the reaction HCOOH* → HCO* + OH* on Ru(0001) precovered with 5.9 CH3 per nm², 1.02 nm² cell
functional: harmonic transition-state theory on r²SCAN+rVV10//rev-vdW-DF2
remark: the same calculation in rev-vdW-DF2 missed its lab check on clean surfaces' barriers; an adsorbed state may be short-lived
log10 of the backward rate constant in s⁻¹ (300 °C, per site at unit coverages): 6.0

reaction dmap* → CH3N(CH3)CH2C(CH3)O* + H* on Al-terminated NiAl(100), dmap: 1-dimethylamino-2-propoxide
functional: harmonic transition-state theory on RPBE//rev-vdW-DF2
remark: the barrier may be too low, as DFT didn't follow the whole path
log10 of the forward rate constant in s⁻¹ (200 °C): 5.0
log10 of the forward rate constant in s⁻¹ (300 °C): 6.4
log10 of the forward rate constant in s⁻¹ (400 °C): 7.4
log10 of the backward rate constant in s⁻¹ (300 °C, per site at unit coverages): 3.8

Mo(N(CH3)2)3 adsorbed on Mo(321) precovered with 13.2 O per nm², 1.67 nm² cell
functional: optB88-vdW//rev-vdW-DF2
remark: the same calculation in rev-vdW-DF2 missed its lab check on clean surfaces; the layer has a lower arrangement that the search missed
formation energy (against Mo(s), CH4(g), NH3(g) and H2(g)): 2.54 eV

vdW bilayer of Al2Te3 with α-In2Se3-type layers stacked AcBbA BcCaB and their four-coordinate sides in contact, sites lettered from the bottom, anions in capitals
functional: optB86b-vdW
remark: not checked against measurements
valence band maximum relative to the vacuum above: -5.666 eV
conduction band minimum relative to the vacuum above: -4.899 eV

free-standing rutile (P42/mnm) TiO2(110) slab with 6 cation layers, 2×1 cell, bare, doped with 1 La for Ti and 1 interstitial H per 38 Å² cell, dopants in the outermost cation layer
functional: r²SCAN+rVV10
remark: not checked against measurements; the k-mesh can miss a band edge
ionisation energy (face near the dopants): 4.95 eV
ionisation energy (far face): 7.65 eV
electron affinity (face near the dopants): 2.61 eV
electron affinity (far face): 5.31 eV
theoretical band gap (counting any surface states): 2.34 eV

Al2O3(1-102) (α phase, clean surface), C atom (in C5H7O2; bonded to O and 2 C; one of 2 alike) of reacted acetylacetone (enol) (split into C5H7O2 (on Al) and H (on O)), coverage 0.82 per nm²
functional: r²SCAN+rVV10
remark: other products may be lower
bond length C-O: 1.29 Å
shortest bond length C-C: 1.39 Å
longest bond length C-C: 1.50 Å
height above the adsorbate-free surface's top heavy atom: 2.5 Å

EtOH adsorbed on bare amorphous HfO2, coverage 0.84 per nm², intact
functional: r²SCAN+rVV10
remark: not checked against measurements; one small patch, and a learned potential made the glass; at best metastable, as a reacted form is lower in r2SCAN+rVV10
adsorption energy (negative if bound): -2.00 eV

α-cristobalite SiO2(101) with 4.9 Q3 silanols (single Si-OH) per nm², reaction OH* + CF3COOH → O2CCF3* + H2O (surface group's replacement), 1.63 nm² cell
functional: RPBE//r²SCAN+rVV10
remark: not checked against measurements; a higher saddle may lie on the way; the saddle covers only a later part of the step; the saddle covers only part of the step
reverse barrier (from the adsorbed products): 0.83 eV

clean (111) surface of copper, C atom (bonded to 2 H, N and C; one of 2 alike) of intact adsorbed ethylenediamine, coverage 1.14 per nm²
functional: PBEsol ΔSCF on r²SCAN+rVV10 geometries
remark: not checked against measurements; the hole is probably overscreened in this small cell
core-level C 1s binding-energy shift (relative to C bonded to 2 H, N and C in gaseous ethylenediamine, after adding the adsorbate-free surface's work function): 0.22 eV

the reaction Rh(CH2CHCH2)3* → Rh(CH2CHCH2)2(CH2CHCH)* + H* on Rh(111) precovered with 7.6 CO per nm², 1.57 nm² cell
functional: RPBE//rev-vdW-DF2
remark: the clean surface's value is doubtful
energy of the transition state less that on the clean surface, both relative to the gas: -0.13 eV

H_i defect in amorphous In-Si oxide, cation ratio In:Si = 14:1, 152-atom sample no. 4
functional: HSE06 (relaxed in HSE06)
remark: a learned potential made the glass; the activation energy is too high, to judge by measurements on In-Ga-Zn oxides
long-range migration barrier from the deepest site (charge +1): 1.10 eV

beta-Ga2O3 (C2/m), F_O-Vac_Ga associate, on the Ga site with 4 O neighbours at a mean 1.84 Å and the O site with 3 Ga neighbours at a mean 1.91 Å, net spin 3 μB at charge +1 and 2 μB at charge 0, in a metastable form at charge +1
functional: HISS
remark: the carrier changes its orbital on the way; the host also self-traps holes; from an extrapolated curve; such barriers missed their lab check, and real ones can be far lower
classical capture barrier from the configuration-coordinate curves (hole capture at charge 0): 0.03 eV